First-principles data

Crystal	Case	Functional	Remark	Ground-state Ga partial charge from intrinsic atomic orbitals [e]
epitaxial Al₀.₂₅Ga₀.₇₅N constrained to the in-plane lattice of its GaN(0001) substrate	Ga atom (bonded to 3 N at 1.96 to 2.01 Å; 1.9 Å from the defect's centre; 1.6 Å into the Al0.25Ga0.75N from the interface at the Ga face (0001) of GaN) at an N vacancy (charge 0; spin moment 1 μB; 1.0 Å into the Al0.25Ga0.75N from the interface at the Ga face (0001) of GaN) in a stack	HSE06 hybrid DFT	one small model of the interface; the alloy is an ordered stand-in	0.62